- freestanding (101)-oriented ZrO2 thin film 8 cation layers thick, cut from the ferroelectric orthorhombic Pca2_1 phase, [001] polar axis, oxygen replaced with nitrogen on the positive face and with fluorine on the negative, 1 per face per 37 Å² cell: r2SCAN+rVV10 (remark: not checked against measurements) Δd_1,2/d_bulk (cation layers counted from the positive-polarization face) -27.2 %, Δd_2,3/d_bulk (cation layers counted from the positive-polarization face) 9.2 %, Δd_3,4/d_bulk (cation layers counted from the positive-polarization face) -2.4 %, Δd_4,5/d_bulk (cation layers counted from the positive-polarization face) 1.6 %, Δd_5,6/d_bulk (cation layers counted from the positive-polarization face) -1.8 %, Δd_6,7/d_bulk (cation layers counted from the positive-polarization face) 5.9 %
- freestanding (211)-oriented antipolar Pbca HfO2 thin film with a thickness of 5 cation layers, ε∥ = -3% (biaxial), both faces clean, (hkl) in the 10.0 × 5.2 × 5.0 Å setting: r2SCAN+rVV10 (remark: this method missed its lab check) (d_1,2 − d_bulk)/d_bulk for cation planes numbered from the surface (mean over both sides of the slab) 0.6 %, (d_2,3 − d_bulk)/d_bulk for cation planes numbered from the surface (mean over both sides of the slab) 0.2 %
- a free-standing (211) film of 4 cation layers cut from antipolar orthorhombic (Pbca) Hf0.5Zr0.5O2, indexed on a 10.0 × 5.2 × 5.1 Å cell, Hf and Zr in alternate planes, bare: r2SCAN+rVV10 (remark: this method missed its lab check) cation layer 1–2 spacing change vs. bulk (layer 1 on the higher-E_vac side) 0.3 %, cation layer 2–3 spacing change vs. bulk (layer 1 on the higher-E_vac side) 0.3 %, cation layer 3–4 spacing change vs. bulk (layer 1 on the higher-E_vac side) 0.4 %
- 4-cation-layer unsupported (101) slab of anatase TiO2 (space group I41/amd), 2×1 lateral supercell (A = 39 Å²), top and bottom surfaces each carrying 1 H2O: r2SCAN+rVV10 (remark: not checked against measurements) (d_1,2 − d_bulk)/d_bulk for cation planes numbered from the surface (mean over both sides of the slab) 0.4 %, (d_2,3 − d_bulk)/d_bulk for cation planes numbered from the surface (mean over both sides of the slab) -0.3 %
- a free-standing (100) film of 6 cation layers cut from α-PbO2-type (Pbcn) GeO2, indexed on a 4.3 × 5.3 × 4.8 Å cell, bare: r2SCAN+rVV10 (remark: this method missed its lab check) (d_1,2 − d_bulk)/d_bulk for cation planes numbered from the surface (mean over both sides of the slab) -1.7 %, (d_2,3 − d_bulk)/d_bulk for cation planes numbered from the surface (mean over both sides of the slab) -0.2 %, (d_3,4 − d_bulk)/d_bulk for cation planes numbered from the surface (mean over both sides of the slab) 0.2 %
- a free-standing (10-10) film of 12 cation layers cut from α (corundum, R-3c) Al2O3, indexed on a 4.8 × 4.8 × 13.0 Å cell, with 3 H2O taken up on each face per 62 Å² cell: r2SCAN+rVV10 (remark: not checked against measurements) (d_1,2 − d_bulk)/d_bulk for cation planes numbered from the surface (mean over both sides of the slab) 3.7 %, (d_2,3 − d_bulk)/d_bulk for cation planes numbered from the surface (mean over both sides of the slab) 0.9 %, (d_3,4 − d_bulk)/d_bulk for cation planes numbered from the surface (mean over both sides of the slab) 0.0 %, (d_4,5 − d_bulk)/d_bulk for cation planes numbered from the surface (mean over both sides of the slab) -0.1 %, (d_5,6 − d_bulk)/d_bulk for cation planes numbered from the surface (mean over both sides of the slab) 0.0 %, (d_6,7 − d_bulk)/d_bulk for cation planes numbered from the surface (mean over both sides of the slab) 0.1 %
- free-standing (0001) film of 4 cation layers cut from layered hexagonal (P63/mmc) AlN, hkl relative to a 3.3 Å × 3.3 Å × 4.1 Å cell, unpassivated: r2SCAN+rVV10 (remark: this method missed its lab check) (d_1,2 − d_bulk)/d_bulk for cation planes numbered from the surface (mean over both sides of the slab) -3.0 %, (d_2,3 − d_bulk)/d_bulk for cation planes numbered from the surface (mean over both sides of the slab) 1.1 %